First-principles data

BEEF-vdW gives Re1 S8 Ti1 V2 (Pmm2, No. 25) (Pmm2 order with 0% unlike pairs) a net magnetic moment of 0.15 μB per atom.